ScIr5PtSnB (#44) | r2SCAN | formation energy -0.49 eV/atom
Ti2WO7 (#12) | r2SCAN+rVV10 | formation energy -2.87 eV/atom